DFT results

According to DD-r²SCANH with spin-orbit coupling, GaSnO(BO3) (Pnma) has a smallest vertical gap relative to the band gap Eg, both from DD-r2SCANH of 0.00 eV.
At the DD-r²SCANH level, K4S3Cl2 (Pnma, No. 62) shows a smallest vertical gap relative to the band gap Eg, both from DD-r2SCANH of 0.05 eV.
According to DD-r²SCANH with spin-orbit coupling, Sr2H3I (P-3m1, No. 164) has a smallest vertical gap relative to the band gap Eg, both from DD-r2SCANH of 0.63 eV.
According to DD-r²SCANH with spin-orbit coupling, CsHgCl3 (P4/mbm, No. 127) has a smallest vertical gap relative to the band gap Eg, both from DD-r2SCANH of 0.89 eV.
At the DD-r²SCANH with spin-orbit coupling level, InSe (Pnnm, No. 58) shows a smallest vertical gap relative to the band gap Eg, both from DD-r2SCANH of 0.65 eV.
According to DD-r²SCANH with spin-orbit coupling, Cd3TeO6 (P2_1/c, No. 14) has a smallest vertical gap relative to the band gap Eg, both from DD-r2SCANH of 0.00 eV.
At the DD-r²SCANH level, Ho(IO3)3 (R-3) (remark: 4f levels left out) shows a smallest vertical gap relative to the band gap Eg, both from DD-r2SCANH of 0.00 eV.
According to DD-r²SCANH, MgTiCl6 (R3) has a smallest vertical gap relative to the band gap Eg, both from DD-r2SCANH of 0.00 eV.
According to DD-r²SCANH, Si17N21 (C2/m, No. 12) has a smallest vertical gap relative to the band gap Eg, both from DD-r2SCANH of 0.48 eV.
At the DD-r²SCANH with spin-orbit coupling level, ZnSb2O6 (P4_2/mnm, No. 136) shows a smallest vertical gap relative to the band gap Eg, both from DD-r2SCANH of 0.02 eV.
At the DD-r²SCANH with spin-orbit coupling level, Cd3ZnTe4 (I-42m, No. 121) shows a smallest vertical gap relative to the band gap Eg, both from DD-r2SCANH of 0.00 eV.
According to DD-r²SCANH with spin-orbit coupling, NaSbBr2F2 (P-1) has a smallest vertical gap relative to the band gap Eg, both from DD-r2SCANH of 0.06 eV.
At the DD-r²SCANH with spin-orbit coupling level, Sr2PbSe3 (P-3m1, No. 164) shows a smallest vertical gap relative to the band gap Eg, both from DD-r2SCANH of 0.00 eV.
According to DD-r²SCANH with spin-orbit coupling, Ge2ICl3 (Cm, No. 8) has a smallest vertical gap relative to the band gap Eg, both from DD-r2SCANH of 0.02 eV.
At the DD-r²SCANH with spin-orbit coupling level, Cs3SbO3 (P2_13, No. 198) shows a smallest vertical gap relative to the band gap Eg, both from DD-r2SCANH of 0.01 eV.
According to DD-r²SCANH with spin-orbit coupling, YSc2Se3Cl3 (Pmmn, No. 59) has a smallest vertical gap relative to the band gap Eg, both from DD-r2SCANH of 0.09 eV.